Relaxed structures from a DFT study of B2H6 adsorbed on bare In0.5Ga0.5As(110)

They can include metastable forms and reference structures, such as a clean host or a free molecule. Learned potentials proposed many of the starting structures, and made any amorphous part.

A slab (As30B2Ga15H6In15), relaxed in r2SCAN+rVV10 with the first 24 atoms held:
68
Lattice="10.1604 0 0 -0.0606 14.3474 0 0 0 30" pbc="T T F"
As 9.29 2.441 5
As 2.495 7.223 5.001
As 5.863 12.005 5.002
As 2.868 0.101 5.187
As 6.235 4.884 5.186
As 9.6 9.665 5.185
In 0.324 0.246 5.726
In 3.692 5.027 5.726
In 7.057 9.808 5.729
Ga 7.025 2.679 5.833
Ga 0.23 7.46 5.834
Ga 3.598 12.243 5.835
As 5.894 1.146 7.337
In 0.028 3.471 7.277
As 9.26 5.927 7.338
In 3.393 8.253 7.279
As 2.467 10.711 7.339
In 6.761 13.036 7.279
Ga 3.418 1.101 7.382
Ga 6.785 5.884 7.382
Ga -0.008 10.668 7.379
As 2.648 3.445 7.492
As 6.013 8.226 7.495
As 9.381 13.01 7.493
As 5.932 4.762 9.436
As 9.289 9.556 9.434
As 2.5 14.335 9.444
In 6.847 2.302 9.489
As 9.473 2.272 9.53
Ga 3.45 4.687 9.482
As 2.676 7.05 9.532
In 0.051 7.101 9.479
Ga 6.805 9.473 9.484
As 6.043 11.839 9.538
In 3.418 11.878 9.485
Ga 0.014 14.254 9.491
As 2.549 3.522 11.473
As 5.899 8.29 11.467
As 9.267 13.095 11.49
As 6.077 1.021 11.642
Ga 0.087 3.474 11.568
As 9.44 5.812 11.622
Ga 3.434 8.233 11.586
As 2.629 10.574 11.619
Ga 6.802 13.024 11.595
In 3.449 1.061 11.706
In 6.813 5.835 11.696
In 0.006 10.635 11.692
Ga 0.335 7.386 13.135
Ga 3.672 12.151 13.13
Ga 7.141 2.59 13.169
In 3.674 5.039 13.247
In 7.033 9.799 13.233
In 0.286 0.256 13.282
As 9.504 2.637 13.75
As 2.679 7.386 13.784
As 6.014 12.131 13.767
As 6.144 4.653 13.978
As 9.502 9.437 13.97
As 2.71 14.207 13.976
H 6.76 1.081 15.12
H 9.021 13.715 15.195
H 7.208 13.722 16.113
B 7.145 0.684 16.181
B 8.483 14.004 16.23
H 8.429 0.962 16.312
H 6.581 0.978 17.182
H 8.9 13.58 17.255

A slab (As30B2Ga15H6In15), relaxed in r2SCAN+rVV10 with the first 24 atoms held:
68
Lattice="10.1604 0 0 -0.0606 14.3474 0 0 0 30" pbc="T T F"
As 9.29 2.441 5
As 2.495 7.223 5.001
As 5.863 12.005 5.002
As 2.868 0.101 5.187
As 6.235 4.884 5.186
As 9.6 9.665 5.185
In 0.324 0.246 5.726
In 3.692 5.027 5.726
In 7.057 9.808 5.729
Ga 7.025 2.679 5.833
Ga 0.23 7.46 5.834
Ga 3.598 12.243 5.835
As 5.894 1.146 7.337
In 0.028 3.471 7.277
As 9.26 5.927 7.338
In 3.393 8.253 7.279
As 2.467 10.711 7.339
In 6.761 13.036 7.279
Ga 3.418 1.101 7.382
Ga 6.785 5.884 7.382
Ga -0.008 10.668 7.379
As 2.648 3.445 7.492
As 6.013 8.226 7.495
As 9.381 13.01 7.493
As 5.927 4.768 9.438
As 9.294 9.549 9.434
As 2.5 14.334 9.439
In 6.848 2.309 9.484
As 9.473 2.274 9.535
Ga 3.441 4.686 9.488
In 0.054 7.091 9.485
As 2.68 7.053 9.536
Ga 6.809 9.473 9.486
As 6.044 11.838 9.535
In 3.419 11.877 9.484
Ga 0.016 14.257 9.482
As 2.535 3.516 11.481
As 5.908 8.309 11.483
As 9.274 13.093 11.466
As 6.072 1.021 11.632
Ga 0.069 3.452 11.597
As 9.441 5.8 11.631
Ga 3.442 8.24 11.589
As 2.643 10.582 11.628
Ga 6.811 13.027 11.586
In 3.445 1.059 11.7
In 6.815 5.851 11.693
In 0.018 10.637 11.684
Ga 7.132 2.602 13.137
Ga 0.34 7.382 13.131
Ga 3.696 12.167 13.131
In 3.672 5.039 13.241
In 7.042 9.831 13.25
In 0.276 0.227 13.288
As 9.472 2.598 13.787
As 2.682 7.385 13.783
As 6.038 12.173 13.78
As 6.142 4.654 13.967
As 9.516 9.437 13.962
As 2.71 14.212 13.969
H 9.151 13.147 14.817
B 9.402 13.242 15.991
H 9.849 12.082 16.384
H 10.088 14.114 16.414
H 8.017 11.197 16.59
H 8.261 13.223 16.623
B 8.702 12.049 17.051
H 8.935 12.129 18.212

A slab (As30B2Ga15H6In15), relaxed in r2SCAN+rVV10 with the first 24 atoms held:
68
Lattice="10.1604 0 0 -0.0606 14.3474 0 0 0 30" pbc="T T F"
As 9.29 2.441 5
As 2.495 7.223 5.001
As 5.863 12.005 5.002
As 2.868 0.101 5.187
As 6.235 4.884 5.186
As 9.6 9.665 5.185
In 0.324 0.246 5.726
In 3.692 5.027 5.726
In 7.057 9.808 5.729
Ga 7.025 2.679 5.833
Ga 0.23 7.46 5.834
Ga 3.598 12.243 5.835
As 5.894 1.146 7.337
In 0.028 3.471 7.277
As 9.26 5.927 7.338
In 3.393 8.253 7.279
As 2.467 10.711 7.339
In 6.761 13.036 7.279
Ga 3.418 1.101 7.382
Ga 6.785 5.884 7.382
Ga -0.008 10.668 7.379
As 2.648 3.445 7.492
As 6.013 8.226 7.495
As 9.381 13.01 7.493
As 5.926 4.77 9.443
As 9.299 9.546 9.434
As 2.494 14.338 9.436
In 6.845 2.312 9.483
As 9.47 2.274 9.536
Ga 3.44 4.688 9.491
In 0.052 7.086 9.489
As 2.678 7.054 9.532
Ga 6.817 9.47 9.484
As 6.043 11.833 9.531
In 3.418 11.884 9.481
Ga 0.011 14.256 9.483
As 2.533 3.531 11.491
As 5.915 8.305 11.474
As 9.265 13.073 11.467
As 6.056 1.009 11.618
Ga 0.068 3.459 11.594
As 9.442 5.804 11.639
Ga 3.453 8.256 11.569
As 2.646 10.594 11.623
Ga 6.801 13.016 11.586
In 3.433 1.071 11.694
In 6.814 5.843 11.705
In 0.018 10.618 11.696
Ga 7.1 2.585 13.129
Ga 3.702 12.169 13.136
In 0.3 0.234 13.233
Ga 0.344 7.368 13.174
In 7.041 9.822 13.248
In 3.654 5.041 13.28
As 9.441 2.566 13.766
As 2.709 7.42 13.751
As 6.045 12.168 13.784
As 6.137 4.641 13.976
As 9.51 9.437 13.977
As 2.708 14.219 13.97
H 10.044 5.939 15.059
H 2.189 4.219 15.241
H 0.346 4.253 16.104
B 0.233 5.563 16.142
B 1.621 4.527 16.251
H 1.511 5.836 16.308
H 9.796 5.886 17.114
H 2 4.122 17.3

A slab (As30B2Ga15H6In15), relaxed in r2SCAN+rVV10 with the first 24 atoms held:
68
Lattice="10.1604 0 0 -0.0606 14.3474 0 0 0 30" pbc="T T F"
As 9.29 2.441 5
As 2.495 7.223 5.001
As 5.863 12.005 5.002
As 2.868 0.101 5.187
As 6.235 4.884 5.186
As 9.6 9.665 5.185
In 0.324 0.246 5.726
In 3.692 5.027 5.726
In 7.057 9.808 5.729
Ga 7.025 2.679 5.833
Ga 0.23 7.46 5.834
Ga 3.598 12.243 5.835
As 5.894 1.146 7.337
In 0.028 3.471 7.277
As 9.26 5.927 7.338
In 3.393 8.253 7.279
As 2.467 10.711 7.339
In 6.761 13.036 7.279
Ga 3.418 1.101 7.382
Ga 6.785 5.884 7.382
Ga -0.008 10.668 7.379
As 2.648 3.445 7.492
As 6.013 8.226 7.495
As 9.381 13.01 7.493
As 5.928 4.764 9.437
As 9.294 9.55 9.435
As 2.501 14.335 9.44
In 6.847 2.305 9.487
As 9.472 2.275 9.535
Ga 3.443 4.686 9.487
In 0.052 7.092 9.485
As 2.678 7.052 9.535
Ga 6.81 9.473 9.484
As 6.043 11.837 9.535
In 3.418 11.877 9.486
Ga 0.016 14.259 9.481
As 2.537 3.519 11.48
As 5.903 8.3 11.474
As 9.274 13.092 11.462
As 6.071 1.019 11.637
Ga 0.072 3.455 11.595
As 9.441 5.802 11.632
Ga 3.438 8.238 11.589
As 2.643 10.583 11.631
Ga 6.813 13.026 11.585
In 3.442 1.061 11.704
In 6.815 5.844 11.691
In 0.017 10.637 11.688
Ga 7.135 2.6 13.143
Ga 0.336 7.386 13.135
Ga 3.689 12.168 13.142
In 3.672 5.04 13.242
In 7.041 9.816 13.236
In 0.268 0.225 13.286
As 9.478 2.601 13.783
As 2.68 7.386 13.784
As 6.039 12.158 13.773
As 6.143 4.654 13.968
As 9.51 9.441 13.966
As 2.704 14.215 13.973
H 9.355 13.097 14.876
H 8.161 0.038 15.928
B 8.756 13.398 15.877
H 8.052 12.361 16.241
H 9.611 13.387 16.872
H 9.607 11.357 17.116
B 8.926 12.32 17.237
H 8.347 12.577 18.242
